| Compound | Symmetry | Case | Theory | Remark | Result |
|---|---|---|---|---|---|
| K3Ag3Sb2 | R-3m | Bi(Sb) center, site fraction 1/8 | HISS+SOC | - | calculated largest E_g near the Fermi energy 1.614 eV; calculated HOMO-LUMO energy gap ΔE_HL 1.614 eV |
| BaBiSb | C2/c | - | rev-vdW-DF2 | doubtful: it includes the strain energy of another functional's geometry | mixing energy relative to BaBi2 and BaSb2 in the Fd-3m structure 3.820 meV atom⁻¹ |
| Ag2MnGeS4 | I-4 | - | PBEsol+DMFT | - | highest long-lived on-site d-electron moment in the paramagnetic (PM) phase 4.750 μB; maximum short-time (τ = 0) d-shell moment 4.778 μB |
| CoCu2Al3 | P3m1 | - | r2SCAN | - | unit-cell edge length a 2.720 Å; unit-cell parameter c 12.20 Å; density ρ 5.672 g/cm3; mean nearest-neighbor separation 2.499 Å; shortest interatomic contact 2.449 Å |
| Sc2FeSiSn | C2/m | Sn(Fe)^0 center, 30 atoms per supercell, pure elements as reference | SevenNet-l3i5 (machine-learned potential) | - | E_form 1.53 eV |
| Au5Ag6Cu (001) surface | Immm | 6.0 Å slab | rev-vdW-DF2 | - | electron work function 4.93 eV |
| Sc2Se3 | R-3 | Sc(i)^0 center, 40 atoms per supercell | r2SCAN | - | maximum host-atom displacement Δr_max 0.216 Å |
| HfSe2 | - | Cl(Se) center in a sheet, site fraction 1/32 | vdW-DF3-opt1 | - | electron work function 5.05 eV |
| YUO4 | I41/amd | neutral Li interstitial, 24-atom cell, from the pure elements | optPBE-vdW | doubtful: it includes the strain energy of another functional's geometry | E_form 0.16 eV |
| ZrRhAu (100) surface | I4mm | 8.5 Å slab | r2SCAN | - | average DOS within approximately ±0.2 eV of the Fermi level 0.597 states/eV per atom |
| Sc5As4Se | I4/m | (110) surface, 6.0 Å film | BEEF-vdW | - | average DOS within approximately ±0.2 eV of the Fermi level 0.417 states/eV per atom |
| CaZn2Si2 (100) surface | I4/mmm | 6.3 Å slab | r²SCAN+D3(BJ)-ATM | - | specific surface energy 1.15 J/m² |
| HfSn2S6 | P-3m1 | - | DD-r²SCANH | - | calculated largest E_g near the Fermi energy 2.210 eV; calculated HOMO-LUMO energy gap ΔE_HL 2.210 eV |
| NaAl11N12 | R3 | far pair | HISS | - | calculated largest E_g near the Fermi energy 2.851 eV; calculated HOMO-LUMO energy gap ΔE_HL 1.752 eV; highest spin magnetic moment among all atomic sites 0.662 μB |
| Ga2B3N5 | Cm | V(Ga)^0 center (site 2 of 2), 30 atoms per supercell, pure elements as reference | optB86b-vdW | doubtful: it includes the strain energy of another functional's geometry | E_form 4.90 eV |
| Fe5Ge3 | Im-3m | - | PBEsol+DMFT | - | highest long-lived on-site d-electron moment in the paramagnetic (PM) phase 2.311 μB; maximum short-time (τ = 0) d-shell moment 2.569 μB |